- AlHCl₂ on the (110) surface of tungsten: rev-vdW-DF2 shortest bond from adsorbate Al to surface W 2.66 Å, shortest bond from adsorbate Cl to surface W 2.60 Å, shortest bond from adsorbate H to surface W 1.84 Å, longest Al-Cl bond length within the adsorbate 2.44 Å, Al-H bond length within the adsorbate 1.80 Å